First-principles data

PbTmCuSe₃ [Pnma] by HSE06 (remark: 4f levels left out) => theoretical minimum direct energy gap 2.15 eV
hafnium(IV) sulfate [Pnma] by r2SCAN => theoretical minimum direct energy gap 4.98 eV, theoretical electronic band gap Eg with SOC included 4.96 eV
YAuO₂ [R-3m] by HSE06 => theoretical minimum direct energy gap 3.61 eV, theoretical electronic band gap Eg with SOC included 3.33 eV, theoretical min. direct gap (incl. SOC) 3.33 eV
NaPuWMoO₈ [I-4] by r²SCAN+U => theoretical minimum direct energy gap 1.54 eV, theoretical electronic band gap Eg with SOC included 1.23 eV